Task: estimate the DFT (LDA) result for neutral antisite Sn on the Si sublattice (SnSi) (site 11 of 12) in ordered Sn$_{0.1875}$Ge$_{0.0625}$Si$_{0.75}$ in Cm (32-atom supercell, referenced to the pure elements) (remark: doubtful: it includes the strain energy of another functional's geometry).
Answer: energy of formation 0.00 eV

Task: estimate the DFT (LDA) result for a neutral S interstitial in Cd4SSe3 in Pm (32-atom cell, from the pure elements) (remark: doubtful: it includes the strain energy of another functional's geometry).
Answer: energy of formation 1.03 eV

Task: estimate the r²SCAN+SOC result for a neutral vacant As site (VAs) (site 3 of 5) in In$_7$GaP$_3$As$_5$ in P1 (32-atom supercell, referenced to the pure elements) (remark: doubtful: it includes the strain energy of another functional's geometry).
Answer: energy of formation 2.85 eV

Task: estimate the TM result for neutral antisite Ti on the Ta sublattice (TiTa) (site 1 of 2) in Ta$_2$TiC$_3$ in P$\bar{3}$m1 (48-atom supercell, referenced to the pure elements) (remark: doubtful: it includes the strain energy of another functional's geometry).
Answer: energy of formation -0.90 eV